Formula; Symmetry; Case; Method; Remark; Result
monoclinic hafnium(IV) oxide; P2_1/c; interstitial nitrogen atom complexed with a substitutional tin impurity at the hafnium site, charge -1, at a 3-fold site of O, C1 symmetry, local vibrational mode: the only one, mainly a stretch of O-N; PBEsol at r²SCAN's lattice; its lab check passed, but had no case like this; ν_harm 975 1/cm
β-Si3N4(0001) (NH2: 6.0 nm⁻², NH: 6.0 nm⁻²); -; "band of the C-H stretch of CH3 bonded to N (the 2nd highest in wavenumber of 3 such; one mode per cell) at the reacting site after the step N-H* + HfCp(NMe2)3 → N-Hf(C5H5)(NMe2)2* + HNMe2, 1.5 nm² supercell"; rev-vdW-DF2; "such values missed their lab check in r2SCAN+rVV10; the product may have lower forms"; ν̃_harm 3011 1/cm
otherwise H-covered Si(110); -; band of the Si-H stretch of SiH3 bonded to Ge (one mode per cell) at the reacting site before the step SiH3* → SiH* + H2(g) (at two bonded surface atoms (Ge-SiH3 and Ge-H)), 1.3 nm² cell; rev-vdW-DF2; -; ν̃_harm 2175 1/cm
a-SiO2 terminated by OH at an areal density of 4.1 nm⁻²; -; gain peak (mostly the umbrella of CH3 bonded to Si) in the infrared difference spectrum (after less before, reacting groups only, field normal to the surface, 20 cm-1 line width) of the step O-H* + O-SiMe2(NMe2)* → (O)2SiMe2* + HNMe2 (earlier: SiMe2(NMe2)2 binds at O-H and loses NMe2 as HNMe2), 1.5 nm² supercell; r²SCAN+rVV10; "such values missed their lab check in r2SCAN+rVV10; one small patch, and a learned potential made the glass; the product may have lower forms"; ν̃_harm 1281 1/cm
Ge (germanium); -; interstitial oxygen atom complexed with a substitutional sulfur impurity, at the measured lattice, charge 0, C1 symmetry, local vibrational mode: the 2nd highest of 4; PBEsol; -; harmonic frequency calculated in the 64-atom host supercell with one k-point 437 1/cm